First-principles data

ZrNbSi2As2 (P4mm) | DFT-PBEsol | lattice constant a: 3.519 Å | lattice constant c: 8.094 Å | density: 6.462 g/cm³ | mean distance to the nearest neighbour: 2.635 Å
IrSi (P21/c), (001) plane strained biaxially by -2.4% | DFT-r2SCAN | lattice constant a: 4.494 Å | lattice constant b: 4.428 Å | lattice constant c: 5.871 Å | density: 13.50 g/cm³ | mean distance to the nearest neighbour: 2.388 Å | shortest distance from Ir to its first shell of neighbours: 2.388 Å; vs experimental value: unstrained IrSi (Pnma): density 13.1 g/cm³